DFT results

orthorhombic TiPSe [#71]
functional: MS0
remark: doubtful: it includes the strain energy of another functional's geometry
E_form: -0.98 eV/atom

orthorhombic Cu2BiScSe4 [#38]
functional: DFT-HSE06
energy at which optical absorption first reaches 10 per micrometre: 1.942 eV
reflectance R at λ = 589 nm: 41.80 %
refractive index at 589 nm: 4.410
k at 589 nm: 1.019
refractive index at 193 nm: 1.481
k at 193 nm: 2.163

orthorhombic NbVReMoB4 [#38], -0.5% biaxial strain in the (100) plane
functional: PET-OMAD-S (machine-learned potential)
volume: 9.9 Å^3/atom

rhombohedral Cr2ZnC [#166]
functional: DFT-PBEsol
volume: 10.8 Å^3/atom